With r2SCAN, we obtain for RuNi2Nb2Ti (I4/mmm, #139) a D_calc of 8.747 g/cm3, a mean nearest-neighbour (NN) spacing of 2.626 Å, a lattice constant a of 4.042 Å, a lattice constant c of 21.02 Å, an avg. distance from Ru to its 14 NNs of 2.823 Å and an avg. distance from Ni to its 14 NNs of 2.858 Å.
Calculations on Hf2InB2 (Cmmm) with r2SCAN yield a D_calc of 11.04 g/cm3, a mean nearest-neighbour (NN) spacing of 2.271 Å, a lattice constant a of 3.113 Å, a b-axis length of 14.23 Å, a lattice constant c of 3.352 Å and a mean distance between the hafnium site and the 6 closest atoms of 2.468 Å.
With r2SCAN, we obtain for NiHf4Ge (I422, #97) a D_calc of 12.59 g/cm3, a mean nearest-neighbour (NN) spacing of 2.736 Å, a lattice constant a of 6.475 Å, a lattice constant c of 5.319 Å and a mean distance between the germanium site and the 10 closest atoms of 2.751 Å.
Calculations on Zr4CN3 (Amm2, #38) with r2SCAN yield a D_calc of 6.886 g/cm3, a mean nearest-neighbour (NN) spacing of 2.313 Å, a lattice constant a of 3.171 Å, a b-axis length of 5.806 Å, a lattice constant c of 10.97 Å and a mean distance between the zirconium site and the 6 closest atoms of 2.336 Å.
In experiments on unstrained NbCr2 (C15, Fd-3m), the density is 7.7 g/cm³ (298 K). Calculations on C15 NbCr2 (Fd-3m) (+1.2% uniaxial strain along [110]) with r2SCAN yield a D_calc of 7.890 g/cm3, a mean nearest-neighbour (NN) spacing of 2.577 Å, a shortest Cr–X distance (X in the first shell) of 2.439 Å, a maximum distance from Cr to its first-shell neighbors of 2.474 Å and a mean strain normal to the load axis of -0.441 %.
As measured, LiInSe2 (orthorhombic, Pna21) has a density of 4.47 g/cm³. With r2SCAN, we obtain for lithium indium diselenide (P-4m2, #115) a D_calc of 4.454 g/cm3, a mean nearest-neighbour (NN) spacing of 2.551 Å, a lattice constant a of 4.151 Å, a lattice constant c of 6.052 Å and a mean distance between the indium site and the 4 closest atoms of 2.604 Å.
Experiment gives unstrained YN (Fm-3m) a density of 5.89 g/cm³ (X-ray density). With HSE06, we obtain for B1 yttrium nitride (+3% uniaxial strain along [001]) a D_calc of 5.774 g/cm3, a mean nearest-neighbour (NN) spacing of 2.426 Å, a shortest N–X distance (X in the first shell) of 2.426 Å, a maximum distance from N to its first-shell neighbors of 2.514 Å and a mean strain normal to the load axis of -0.596 %.
With r2SCAN, we obtain for Ga4InCuS8 (P-42m, #111) a D_calc of 3.964 g/cm3, a mean nearest-neighbour (NN) spacing of 2.301 Å, a lattice constant a of 5.215 Å, a lattice constant c of 10.99 Å and a mean distance between the sulfur site and the 3 closest atoms of 2.330 Å.
With r2SCAN, we obtain for magnesium hafnate (R-3, #148) a D_calc of 7.266 g/cm3, a mean nearest-neighbour (NN) spacing of 2.033 Å, a lattice constant a of 5.303 Å and a mean distance between the hafnium site and the 6 closest atoms of 2.098 Å.
With PBEsol, we obtain for Ga2La4N (I4/mmm, #139) a D_calc of 6.263 g/cm3, a mean nearest-neighbour (NN) spacing of 2.660 Å, a lattice constant a of 5.054 Å, a lattice constant c of 14.72 Å and an average La-site bond length (first coordination sphere) of 2.522 Å.
Calculations on InCdAlO4 (R3m, #160) with PBEsol yield a D_calc of 6.185 g/cm3, a mean nearest-neighbour (NN) spacing of 1.995 Å, a lattice constant a of 3.313 Å, a lattice constant c of 26.96 Å and a mean distance between the aluminum site and the 5 closest atoms of 1.896 Å.
With PBEsol, we obtain for CuBO2 (I-42d, #122) a D_calc of 5.534 g/cm3, a mean nearest-neighbour (NN) spacing of 1.644 Å, a lattice constant a of 4.303 Å, a lattice constant c of 6.894 Å and a mean distance between the oxygen site and the 2 closest atoms of 1.494 Å.
Calculations on Ga2PbTe4 (C2/m) with PBEsol yield a D_calc of 6.317 g/cm3, a mean nearest-neighbour (NN) spacing of 2.684 Å, a lattice constant a of 15.10 Å, a b-axis length of 4.424 Å, a lattice constant c of 6.885 Å and a lattice angle β of the conventional cell of 101.6 degrees.
With PBEsol, we obtain for ordered Hg0.5Cd0.5S (P3m1, #156) a D_calc of 6.220 g/cm3, a mean nearest-neighbour (NN) spacing of 2.534 Å, a lattice constant a of 4.150 Å, a lattice constant c of 6.751 Å and a mean distance between the cadmium site and the 4 closest atoms of 2.530 Å.
With PBEsol, we obtain for Cs3NbO2S2 (Imm2) a D_calc of 3.439 g/cm3, a mean nearest-neighbour (NN) spacing of 2.402 Å, a lattice constant a of 6.608 Å, a b-axis length of 10.86 Å, a lattice constant c of 7.909 Å and a mean distance between the niobium site and the 2 closest atoms of 1.806 Å.
With r2SCAN, we obtain for PbZr4Y4Sb3 (I4mm, #107) a D_calc of 6.914 g/cm3, a mean nearest-neighbour (NN) spacing of 3.096 Å, a lattice constant a of 6.142 Å, a lattice constant c of 16.46 Å, an avg. distance from Pb to its 9 NNs of 3.132 Å and an avg. distance from Sb to its 9 NNs of 3.117 Å.